Formula; Symmetry; Case; Functional; Total magnetization for charge state q = 0 [Bohr magnetons]; Total magnetization for charge state q = -1 [Bohr magnetons]; Total magnetization for charge state q = -3 [Bohr magnetons]
monoclinic ZrO2; P21/c; Ge on Zr's site next to Sc on Zr's site; HSE; 1; 0; 0